DFT results

At the GGA-PBE level, CaSb2 in Cmcm shows a N(E) within ~0.2 eV of EF of 0.282 states/eV per atom.

According to GGA-PBEsol, a (010)-oriented TiGeSi surface in C2/c, No. 15 (8.4 Å thick film) has a N(E) within ~0.2 eV of EF of 0.577 states/eV per atom.

At the GGA-PBEsol level, ScVGe4 in F222, No. 22 shows a unit-cell edge length a of 5.021 Å, a lattice parameter b of 8.585 Å, a unit-cell edge length c of 8.827 Å, a calculated density of 6.746 g cm⁻³, an average nearest-neighbor distance of 2.636 Å and a minimum distance between any two atoms of 2.635 Å.

At the optB88-vdW level, aluminum at the molybdenum position in TiMoSe4 in P-6m2, No. 187 (substituted fraction x = 1/4) shows a N(E) within ~0.4 eV of EF of 0.590 states/eV per atom.